crystal	system	theory	remark	¹¹⁵In NQCC (C_Q) [MHz]
reduced-density amorphous InGaZnO4 (ρ = 5.24 g cm⁻³)	In atom (bonded to 5 O; 2.72 Å from the defect) at interstitial H (charge +1; as a hydroxyl; nearest metals In at 2.6 Å, In at 2.7 Å, Ga at 3.0 Å, Ga at 3.1 Å and Zn at 3.1 Å)	LAK on r2SCAN geometries	such values missed their lab check, which had only other elements; a learned potential made the glass	-289